Calculated properties

interstitial H in the subsurface of ferromagnetic Co(0001), most favorable subsurface site in the 2.15–4.3 Å depth range for the most weakly adsorbed atom at a coverage of 14.7 H atoms per nm² (7 per supercell), the rest left on the surface by rev-vdW-DF2 (remark: this method missed its lab check on pure metals) -> energy relative to H on the surface 0.54 eV
interstitial H in the subsurface of ferromagnetic Ni(111), most favorable subsurface site in the 2.15–4.3 Å depth range for the most weakly adsorbed atom at a coverage of 10.5 H atoms per nm² (5 per supercell), the rest left on the surface by rev-vdW-DF2 (remark: this method missed its lab check on pure metals) -> energy relative to H on the surface 0.64 eV
subsurface interstitial H under the Mo(111) surface, the most weakly bound atom of an adsorbed layer of 15.5 H atoms/nm² (8 per cell), with the others left on the surface, most stable site up to 2.15 Å deep by r²SCAN+rVV10 on rescaled rev-vdW-DF2 geometries (remark: the same calculation in rev-vdW-DF2 missed its lab check on pure metals) -> energy relative to H on the surface 0.78 eV